Computed values

rVV10 predicts that the (10-10) surface of TiMoN2 in P-3m1 (9.7 Å film) has a density of states within about 0.2 eV of the Fermi level of 0.437 states/eV per atom.
DFT (r2SCAN) gives the (110) surface of TiTaSi4 in C2/m (3.4 Å film) a density of states within about 0.2 eV of the Fermi level of 0.725 states/eV per atom.